First-principles data

Compound  Space group  Method  Result  measured
LaAs  Cmcm  DFT-PBE  density 6.30 g/cm³; energy above competing phases 175 meV/atom; cohesive energy 4.99 eV/atom; states at Fermi level 0.08 per eV per atom  LaAs (Fm-3m): cohesive energy 1039 kJ/mol (heats of formation)
TaNiPt  P21/m  DFT-r2SCAN  density 16.40 g/cm³; energy above competing phases 22 meV/atom; cohesive energy 6.66 eV/atom; states at Fermi level 0.37 per eV per atom  -
Na₂Pb₃  P4₁32, #213  DFT-r2SCAN  density 7.73 g/cm³; energy above competing phases 65 meV/atom; cohesive energy 2.28 eV/atom; states at Fermi level 0.29 per eV per atom  -
HgCl  I4/mmm  r²SCAN+rVV10  density 7.32 g/cm³; energy above competing phases -105 meV/atom; cohesive energy 1.77 eV/atom  density 7.166 g/cm³ (calomel, 298 K, X-ray cell volume), cohesive energy 631.21 kJ/mol for Hg2Cl2 (enthalpy of atomisation at 298.15 K)